Computed values

Formula; Space group; System; Method; Remark; net magnetization [μB/atom]; experiment
PdNi2; Immm; +2% biaxial strain in the (010) plane, other dimensions held; DFT-PBEsol; -; 0.56; -
ordered Hf0.5Ti0.5N; #187; -; WC; -; 0.16; -
NiO; -; sheet; DFT-PBEsol; -; 0.47; -
NiCoFe2; #123; -; DFT-PBEsol; -; 1.97; -
TaRuCa2O6; #87; -; DFT-PBE; -; 0.10; -
Cu8Ni3Co; #221; -; DFT-PBEsol; -; 0.10; -
cubic CoSe2; -; -; HSE03; -; 0.33; -
Al3FeSc2; #166; -; optB88-vdW; -; 0.24; -
VBiSe2Te2; #10; -; DFT-r2SCAN; -; 0.00; -
FeSeO4; Cmcm; -; DFT-PBEsol; not the ground state; 0.35; -
VHfSe2Te2; -; 2D form, uniaxial strain ε_xx = +2%, x ∥ shortest lattice vector; DFT-PBE; -; 0.23; -
NiAs-type CrTe; #194; sheared by +3.6% between the [1-100] and [0001] axes; LDA (VWN); -; 1.86; unstrained CrTe (P63/mmc): saturation moment per atom = 1.25 μB